Computed values

Within r2SCAN meta-GGA, an O atom (bonded to 1 In, 1 Ga and 2 Zn; to 1 In, 1 Ga and 1 Zn without the defect; 3.74 Å from the defect) at interstitial H (charge -1; as a hydroxyl; nearest metals Zn at 2.4 Å, Zn at 2.5 Å, Ga at 2.5 Å, Zn at 2.9 Å and Zn at 3.1 Å) in melt-quenched amorphous InGaZnO4 (quench rate 270 K/ps) (remark: not checked against measurements; a learned potential made the glass; metals trap two of the electrons, and in HSE06 such forms are almost never as stable as charge +1; without the cell's charged background, about 0.2 eV higher per unit of positive charge; with the core hole its sign may differ) is found to have an initial-state O 1s binding-energy shift (relative to its element's mean in the defect-free film) of 0.09 eV and an initial-state O 1s binding-energy shift (relative to the same atom without the defect) of 0.42 eV.